DFT results

Compound; System; Method; Remark; Result
α-cristobalite SiO2(101) surface with 4.9 single silanols/nm²; etch step (*O)3SiF + NH3(g) → (*O)2SiF(NH2) + *OH (NH3 breaking the Si-O back bond), 1.63 nm² cell; r²SCAN+rVV10; not checked against measurements; "adsorption energy ΔE_ads of the unreacted species (more negative = more strongly bound) -0.81 eV; relative energy of the product (separated reactants = 0) 0.25 eV; reaction energy from separated reactants to product at the most favorable site found 0.16 eV"
NH2/NH-terminated β-Si3N4(0001) (6.0 NH2 nm⁻², 6.0 NH nm⁻²); reaction N-H* + MgCp2 → N-Mg(C5H5)* + CpH (first ligand exchange), 1.50 nm² cell; HSE06-D3(BJ)//r²SCAN+rVV10; not checked against measurements; "E_ads of the unreacted molecule (negative = bound) -0.85 eV; reaction energy from separated reactants to separated products 0.05 eV; ΔE_rxn from the separated reactants to the separated products, at the most favourable site found -0.44 eV; energy change from separated reactants to products still adsorbed on the surface 0.30 eV"
H/Si(001)-(2×1), H-covered everywhere but the reaction site; reaction NH3(g) → NH2* + H* (dissociative adsorption) at neighbouring atoms of two dimers in one row (bare Si and bare Si), 2.36 nm² cell; ωB97M-V//r²SCAN+rVV10; not checked against measurements; "E_ads of the unreacted molecule (negative = bound) -1.65 eV; product energy referenced to the separated reactants -2.88 eV"
Cl/Ge(001)-(2×1), Cl-covered everywhere but the reaction site; reaction Si3H8(g) → Si2H5* + SiH3* (dissociative adsorption) at the two atoms of one dimer (bare Ge and bare Ge), 2.56 nm² cell; HSE06-D3(BJ)//r²SCAN+rVV10; not checked against measurements; "E_ads of the unreacted molecule (negative = bound) -1.08 eV; reaction energy at the most stable site found, from separated reactants to product -2.54 eV"
hydroxyl-covered alpha-Al2O3(0001) with 15.3 OH groups per square nanometer in bridging positions; etch step *Al + *OH + HF(g) → *Al-F + H2O(g) (HF turning OH into H2O), 1.37 nm² cell; ωB97M-V//r²SCAN+rVV10; not checked against measurements; "adsorption energy E_ads prior to reaction, with negative values for exothermic adsorption -0.84 eV; reaction energy from the separated reactants to the separated products -0.63 eV; ΔE (separated reactants → separated products, best site) -0.69 eV; reaction energy with products still adsorbed, relative to the separated reactants -1.16 eV; desorption energy of the volatile product 0.53 eV"
hydroxylated HfO2 (monoclinic) (-111), 2.3 terminal + 2.3 bridging OH/nm^2; reaction O-H* + SiMe3(OEt) → O-SiMe3* + EtOH (first ligand exchange), 1.31 nm² cell; rev-vdW-DF2//r²SCAN+rVV10; not checked against measurements; "E_ads of the unreacted molecule (negative = bound) -1.02 eV; ΔE_rxn from the separated reactants to the separated products, at the most favourable site found -0.42 eV"
clean Cu(111) surface; etch step CF4(g) → CF3 (on 1 Cu) + F (on 3 Cu) (CF4 breaking its C-F bond), 0.88 nm² cell; r²SCAN+rVV10; not checked against measurements; "adsorption energy E_ads prior to reaction, with negative values for exothermic adsorption -0.20 eV; energy of reaction, separated reactants to product -0.16 eV"
Si(001) surface with a 2×1 surface unit cell and H termination; "reaction AsH3(g) + H* → AsH2* + H2(g) (exchange with a surface group; the two bonds swap partners) at a surface Ge atom next to Ge, 2.36 nm² cell"; ωB97M-V//r²SCAN+rVV10 with a CCSD(T) cluster correction; not checked against measurements; "E_ads of the unreacted molecule (negative = bound) -0.24 eV; reaction energy from separated reactants to separated products -0.49 eV; energy change from separated reactants to products still adsorbed on the surface -0.54 eV; desorption energy of the gas-phase product 0.06 eV"